Simulation summary

With r2SCAN, with independent particles, we obtain for NiSi2 in Fm-3m an Im(ñ) of the film at 193 nm of 2.76 and a film RI at 193 nm of 1.95.
Calculations on NiPtGe2 in P21/m with r2SCAN meta-GGA yield a G-modulus of 65 GPa and a Young's modulus of 172 GPa.
Calculations on monoclinic CoP$_{2}$ in No. 14 with r2SCAN meta-GGA yield a formation energy of -0.52 eV/atom.
With r2SCAN+U, we obtain for delafossite CuFeO2 in R-3m a calculated energy gap of 0.93 eV. Measurements on it find a band gap of 1.5 eV (delafossite, indirect, approximate).